DFT results

With LDA, we obtain for a parallel bilayer of GaS midway between AbbA BccB and AbbA CaaC stacking (at -4% biaxial strain, sites lettered from the bottom, anions in capitals) (remark: not checked against measurements) a relative energy with respect to AbbA BccB stacking of 10.15 meV per unit cell and a vdW gap d_vdW (atomic plane to atomic plane) of 3.200 Å.
Calculations on a bilayer of GaSe-type GaInS2 (S-Ga-In-S from the bottom) in AbbA AbbA stacking (site order: bottom to top, uppercase = anion) with r²SCAN+rVV10 (remark: not checked against measurements) yield a relative energy with respect to AbbA BccB stacking of 73.25 meV per unit cell, a vdW gap d_vdW (atomic plane to atomic plane) of 3.777 Å and an electrostatic potential step Δφ across the slab (vacuum above minus below) of -765.7 mV.
Calculations on a bilayer of GaSe-type In2SSe (S-In-In-Se from the bottom) on GaSe-type In2SSe (Se-In-In-S from the bottom) with its upper layer shifted 1/6 of the cell's long diagonal from AbbA AbbA stacking (sites lettered from the bottom, anions in capitals, AbbA BccB is at 1/3) with r²SCAN+rVV10 (remark: not checked against measurements) yield a relative energy with respect to AbbA BccB stacking of 62.76 meV per unit cell, a vdW gap d_vdW (atomic plane to atomic plane) of 3.441 Å and an electrostatic potential step Δφ across the slab (vacuum above minus below) of 6.6 mV.
With LDA, we obtain for a bilayer of GaSe-type Ga2SeTe (Se-Ga-Ga-Te from the bottom) in AbbA AbbA stacking (sites lettered from the bottom, anions in capitals) (remark: not checked against measurements) a relative energy with respect to AbbA BccB stacking of 74.27 meV per unit cell, a vdW gap d_vdW (atomic plane to atomic plane) of 3.990 Å and an electrostatic potential step Δφ across the slab (vacuum above minus below) of 632.3 mV.
Calculations on a bilayer of GaSe-type GaInTe2 (Te-Ga-In-Te from the bottom) on GaSe-type GaInTe2 (Te-In-Ga-Te from the bottom) in AbbA AbbA stacking (sites lettered from the bottom, anions in capitals) with LDA (remark: not checked against measurements) yield a relative energy with respect to AbbA BccB stacking of 96.93 meV per unit cell and a vdW gap d_vdW (atomic plane to atomic plane) of 4.188 Å.
With r²SCAN+rVV10, we obtain for a parallel bilayer of GaSe-type AlS on GaS with its upper layer shifted 7/12 of the cell's long diagonal from AbbA AbbA stacking (sites lettered from the bottom, anions in capitals, strained to a common lattice, AbbA BccB is at 1/3) (remark: not checked against measurements) a relative energy with respect to AbbA BccB stacking of 6.84 meV per unit cell, a vdW gap d_vdW (atomic plane to atomic plane) of 3.287 Å and an electrostatic potential step Δφ across the slab (vacuum above minus below) of 24.1 mV.